Simulation summary

cyclo[CH(SiCl3)CHCHCHCH] adsorbed on Si/Ti-terminated Ti5Si3(0001) by detailed balance with unit sticking on r2SCAN+rVV10//rev-vdW-DF2 (remark: the same calculation in rev-vdW-DF2 missed its lab check on binding energies; run without spin, with rev-vdW-DF2's change with spin added; the program warned about an electronic state) → log10(k_des/s⁻¹) at 200 °C -6.4, log10(k_des/s⁻¹) at 300 °C -2.0, log10(k_des/s⁻¹) at 400 °C 1.0
In_3 cluster on the clean RuAl(110) surface, lowest-energy 3D or upright configuration by DFT-PBEsol → shortest In-In distance in the cluster 2.91 Å, min. distance to a surface ruthenium atom 2.57 Å, net Bader charge of the cluster 0.57 e, Σm_Hirshfeld over the cluster atoms (spin only) 0.0 μB, adhesion energy of the cluster to the support, without cluster relaxation energy (positive = attractive) 5.96 eV
a-InZnO (In:Zn = 5:1), O atom (neighbours In at 2.09 Å (which has 5 O), In at 2.11 Å (6 O), In at 2.17 Å (6 O), In at 2.40 Å (7 O); 3.95 Å from the defect) at interstitial H (charge -1; as H on metal; nearest metals In at 1.8 Å, In at 1.9 Å, Zn at 2.2 Å, Zn at 3.5 Å and In at 3.5 Å) by r2SCAN ΔSCF (remark: not checked against measurements; a learned potential made the glass; usually not the lowest form at this charge; without the cell's charged background, about 0.2 eV higher per unit of positive charge) → E_B(O 1s) − ⟨E_B(O 1s, defect-free film)⟩ -0.46 eV
near-interface Al_Si in the Si4O5N2/Si(001) system, 1.5 Å into the amorphous Si4O5N2 from interface 2, at a site bonded to 1 N + 3 O, Fermi level at the VBM of Si, against fcc Al and Si by HISS (remark: one site in one model; a hybrid's energy for a metal is a doubtful reference; not checked against measurements) → formation energy of the defect with charge q = -1 0.94 eV
4-atom Pd cluster on β-Si3N4(10-10) with 4.5 NH2 and 4.5 NH per nm², lowest-energy 3D or upright configuration by r2SCAN+rVV10 → shortest Pd-Pd distance in the cluster 2.52 Å, min. distance to a surface hydrogen atom 2.17 Å, net Bader charge of the cluster -0.15 e, Σm_Hirshfeld over the cluster atoms (spin only) 1.9 μB, adhesion energy of the cluster to the support, without cluster relaxation energy (positive = attractive) 3.34 eV
monoclinic O2Zr [P21/c], defect pair of aluminum substituting for zirconium and carbon substituting for oxygen, charge 0, spin 1/2, on the O site with 3 Zr at a mean 2.09 Å, about C1 symmetry, nucleus: O with 1 C at 1.45 Å and 3 Zr at 2.15 to 2.29 Å, 1.45 Å from the atom with the most spin by DD-PBE0 on HSE06 geometries (remark: this charge is never the stable one) → a_iso(¹⁷O) -7.88 MHz, uniaxial hyperfine constant b of the oxygen-17 nucleus (A∥ = a + 2b) -13.4 MHz, ¹⁷O NQCC -6.25 MHz, Voronoi spin population of the atom 0.085 electrons
reaction HfCp2NCl* + H* → HfCp2N* + HCl* on Hf/N-terminated HfN(100) by harmonic transition-state theory on r2SCAN+rVV10//rev-vdW-DF2 (remark: the same calculation in rev-vdW-DF2 missed its lab check on barriers; a much lower path may exist; only an estimate, as no saddle converged; a reactant or product has no intact minimum) → log10 of the forward rate constant in s⁻¹ at 200 °C, per site at unit coverages -25.5, log10 of the forward rate constant in s⁻¹ at 300 °C, per site at unit coverages -18.7, log10 of the forward rate constant in s⁻¹ at 400 °C, per site at unit coverages -13.9
NHMe2 adsorbed on the clean RuO2 (110) surface, non-dissociative adsorption, θ = 0.85 nm⁻² by vdW-DF2 (remark: the same calculation in r2SCAN+rVV10 missed its lab check) → ΔE_ads (negative means binding) -1.95 eV
the gas-phase ligand exchange TiH(N(CH3)2)2Cl + SiH4 → TiH2(N(CH3)2)2 + SiH3Cl by r2SCAN-D4 on a saddle from the learned potential OrbMol-v2 (remark: not checked against measurements; DFT didn't confirm this saddle) → ΔE_el(separated reactants → TS) for step 2 of 2 on the singlet potential energy surface 105.1 kJ mol⁻¹
a-GeSe, one H2 molecule, at one cell's bottleneck, in a ring of 11 Ge and 5 Se atoms, centred 2.08 Å from the nearest atom of the undisturbed glass, closest contact H to Se 2.41 Å by rev-vdW-DF2 on r2SCAN+rVV10 geometries (remark: not checked against measurements; a learned potential made the glass) → E_TS − E_gas for permeation (TS: highest point of the easiest path through the glass, gas: free-gas reference state) 0.76 eV, migration barrier from the lowest-energy site to the highest saddle point on the most favorable path through the glass 0.77 eV
unmodified rhodium (111), ordered monolayer of the alkyne C20H38 (R-C≡CH → RCC* + ½ H2, R = octadecyl), 4.02 × 10¹⁴ molecules/cm², 1 per cell by r2SCAN+rVV10 on rev-vdW-DF2 geometries (remark: not checked against measurements) → energy change per molecule on reaction of the gas with the uncoated surface (negative if energy is released) -3.85 eV, work function of the bare surface 5.24 eV
t-Hf0.25Zr0.75O2:Ga (P42/nmc) with 6.25% Ga on the cation sublattice and 1.56% charge-compensating V_O on the O sublattice, no applied stress, one SQS realization with cell contents Zr23Hf7Ga2O63 by r2SCAN+rVV10 (remark: not checked against measurements) → tr(ε_∞)/3 4.95
GaN, defect pair of scandium substituting for gallium and a nitrogen self-interstitial, charge state 0, C1 symmetry, close to Cs by HSE06 at r2SCAN's lattice → d(N–N) at the defect 1.332 Å
Hf-doped wurtzite Al0.75Sc0.25N with Hf on 6.25% of cation sites and charge-compensating vacancies on 2.08% of cation sites, (0001) layer, +2% biaxial strain, one quasi-random Al32Sc12Hf3N48 structure, lowest polarization-inversion path found with no constraint on the path, 48 formula units by HSE06 on r2SCAN+rVV10 geometries → computed energy gap (at the transition state) 3.48 eV
Al(CH3)3 adsorbed on Al-terminated Ni2Al3(10-11) by r2SCAN+rVV10//rev-vdW-DF2 (remark: the same calculation in rev-vdW-DF2 missed its lab check on binding energies; some starts fell apart, so it may be short-lived) → adsorption free energy in the harmonic approximation at 200 °C and 10 Pa 0.03 eV, adsorption free energy in the harmonic approximation at 300 °C and 10 Pa 0.29 eV, adsorption free energy in the harmonic approximation at 400 °C and 10 Pa 0.56 eV
gaseous Si(vinyl)2, name: divinylsilicon by G0W0@ωB97X-D3(BJ)//ωB97X-D3(BJ) → IE of occupied level 1, numbered from the top with degenerate levels merged 8.4 eV, IE of occupied level 2, numbered from the top with degenerate levels merged 10.3 eV, IE of occupied level 3, numbered from the top with degenerate levels merged 10.9 eV, IE of occupied level 4, numbered from the top with degenerate levels merged 10.9 eV, IE of occupied level 5, numbered from the top with degenerate levels merged 13.5 eV, IE of occupied level 6, numbered from the top with degenerate levels merged 13.8 eV